Computed values

| Compound | System | Functional | Remark | Result |
|---|---|---|---|---|
| elementary step *OH → *H + *O on Co(0001) | - | r2SCAN+rVV10//rev-vdW-DF2 | not checked against measurements | Δ$_r$E for separately adsorbed species -0.12 eV |
| gas-phase ion-pair formation e⁻ + AsHEt → AsH⁻ + C2H5⁺ + e⁻ | - | CCSD(T)//ωB97X-D3(BJ) | not checked against measurements | thermochemical threshold at 0 K 9.40 eV |
| a-MoO$_3$ with 4.1 OH/nm² (Mo native oxide model) | MoO2Cl2 adsorbed, in-plane cell area 1.46 nm², pressure of the gas 10 Pa | transition-state theory on ωB97M-V//r2SCAN+rVV10 | not checked against measurements; one patch of a glass that a learned potential made | base-10 logarithm of the equilibrium fractional coverage of the intact adsorbate at 250 °C, without reactions -7.8 |
| reaction YCl$_3$(AsH$_3$)(g) + e⁻ → YCl$_3$⁻(g) + AsH$_3$(g) | - | CCSD(T)//ωB97X-D3(BJ) | not checked against measurements | thermochemical threshold at 0 K -0.82 eV |
| Br atom transfer from adsorbed SiBr$_2$Cl$_2$ to the Si-terminated C54-TiSi$_2$(111) surface, leaving SiBrCl$_2$* | - | r2SCAN+rVV10//rev-vdW-DF2 | the same calculation in rev-vdW-DF2 missed its lab check | activation energy (E$_a$) relative to the adsorbed reactant state 0.53 eV; energy of the activated complex relative to the reactant in the gas phase 0.08 eV |
| clean (100) surface of TiN | C atom (in C8H10O2Ru; bonded to 3 H and C; 3.3 Å above the adsorbate-free surface's top heavy atom) of the adsorbed product of the step Ru(dmbd)(CO)3 → Ru(dmbd)(CO)2* + CO* (dmbd = 2,3-dimethylbutadiene), adsorbate coverage of 0.86 per nm² | r2SCAN ΔSCF on r2SCAN+rVV10 geometries | not checked against measurements; the product may have lower forms | core-level C 1s binding-energy shift (relative to C bonded to 3 H and C in gaseous Ru(dmbd)(CO)3, after adding the adsorbate-free surface's work function) -2.80 eV; initial-state part of the C 1s shift (relative to C bonded to 3 H and C in gaseous Ru(dmbd)(CO)3, after adding the adsorbate-free surface's work function) -0.91 eV; final-state (screening) part of the C 1s shift (relative to C bonded to 3 H and C in gaseous Ru(dmbd)(CO)3, after adding the adsorbate-free surface's work function) -1.89 eV |
| CH$_3$O adlayer on the Al/Sc-terminated Al$_3$Sc(111) surface | surface cell area 1.16 nm² | RPBE//rev-vdW-DF2 | not checked against measurements | mean energy of formation per adspecies at a surface density of 0.9 nm⁻², relative to CH$_4$(g), H$_2$O(g) and H$_2$(g) 0.22 eV; mean energy of formation per adspecies at a surface density of 3.4 nm⁻², relative to CH$_4$(g), H$_2$O(g) and H$_2$(g) 0.31 eV; mean energy of formation per adspecies at a surface density of 5.2 nm⁻², relative to CH$_4$(g), H$_2$O(g) and H$_2$(g) 0.39 eV; mean energy of formation per adspecies at a surface density of 6.9 nm⁻², relative to CH$_4$(g), H$_2$O(g) and H$_2$(g) 0.51 eV; mean energy of formation per adspecies at a surface density of 8.6 nm⁻², relative to CH$_4$(g), H$_2$O(g) and H$_2$(g) 0.68 eV; mean energy of formation per adspecies at a surface density of 10.3 nm⁻², relative to CH$_4$(g), H$_2$O(g) and H$_2$(g) 0.90 eV |
| monoclinic HfO$_2$($\bar{1}$11) fluorinated to 18.3 F atoms/nm² | C atom (bonded to O and 2 C; one of 2 alike) of intact adsorbed hexafluoroacetylacetone (enol), adsorbate coverage of 0.76 per nm² | r2SCAN on r2SCAN+rVV10 geometries | the surface is metastable, as it has a lower form; a bond of the surface opens | ground-state partial charge on C from Bader analysis 0.64 e; C Bader charge (core-hole state, incl. hole charge) -0.35 e; number of electrons gained by the adsorbate on core-hole formation from Bader analysis, which overestimates the charge transfer 0.10; CLS_max − CLS_min for C 1s over like atoms (initial state) 0.15 eV |
| solid Zn2(C10H24N3O)2(Et)2 (C10H24N3O has SMILES CN(C)CC([O-])(CN(C)C)CN(C)C) | molecular solid crystallizing in P$\bar{1}$, primitive cell containing 1 formula unit | rev-vdW-DF2 | - | average Zn-O bond distance 2.046 angstrom; average Zn-C bond distance 1.984 angstrom; average Zn-N bond distance 2.214 angstrom; min. intermol. N-H dist. 2.65 angstrom; shortest intermolecular H···H distance 2.26 angstrom; min. intermol. C-H dist. 2.85 angstrom |
| the gas-phase dissociative ionization e⁻ + Sn(NCO)4 → Sn(NCO)3⁺ + NCO + 2 e⁻ | - | B2GP-PLYP-D3(BJ)//ωB97X-D3(BJ) | not checked against measurements | thermochemical threshold at 0 K 12.25 eV |
| substitutional Pt at the Ti site 4.0 Å below the Al-terminated Al$_3$Ti(110) surface | - | RPBE on rescaled rev-vdW-DF2 geometries | the same calculation in rev-vdW-DF2 missed its lab check on pure metals | substitutional energy of Pt at the Ti site (μ_Pt and μ_Ti from the pure solids) -0.38 eV |
| breaking of the Si-O bond of Si(OH)$_3$-OH with NH$_3$ as the aqueous etchant | extra explicit waters: 3, etchant: 1 M, mechanism: associative | LC-ωPBE-D3(BJ)/SMD//B3LYP-D4 | this method missed its lab check | free energy of activation ΔG$_{act}$ (25 °C, max. rise from reactants or any prior minimum) 108.0 kJ mol⁻¹; lg(k/s⁻¹) per bond from Eyring theory at 25 °C and c(etchant) = 1 mol/L -6.1 |